| compound | space group | functional | noncollinear stabilization energy relative to the most stable collinear configuration [meV per magnetic atom] | energy gain of noncollinear order at fixed geometry [meV per magnetic atom] | E(lowest coplanar or collinear) − E(noncoplanar) [meV per magnetic atom] | E(trial's own order) − E(lowest order found, collinear or not) [meV per magnetic atom] | angle between the nearest non-collinear spins [°] | resultant moment per magnetic site with spin orientations relaxed [μ_B] |
|---|---|---|---|---|---|---|---|---|
| Mn₃Zn | Cmcm | DFT-LDA | 18.1 | 29.2 | 0.0 | 18.1 | 120 | 0.00 |
| Cu₁₅Fe₃Sc₁₆AlTiO₃₈N | P3 | r²SCAN+U | 24.8 | 29.1 | 0.0 | 24.8 | 120 | 0.00 |